{"formula": "Ga1 In1 Se2", "case": "2D form, biaxially strained in plane by +2%", "xc": "MACE-MPA-0 (machine-learned potential)", "strain energy per atom [meV atom⁻¹]": 6.290, "average in-plane stress σ_2D (+ tensile, − compressive) [N/m]": 1.405}
{"formula": "CsRbTeI6", "sg": "F-43m", "case": "+4.5% uniaxial strain along [001], other dimensions held", "xc": "DFT (LDA)", "strain energy per atom [meV atom⁻¹]": 5.666, "longitudinal stress in uniaxial tension (+) or compression (−) [GPa]": 0.928}